Computed values

(0001)-oriented alpha-quartz SiO2 surface in P3221, 5.4 Å film
functional: PW91
VBM depth below vacuum: 8.05 eV
experimental value: SiO2 (amorphous): ionisation energy = 9.4 eV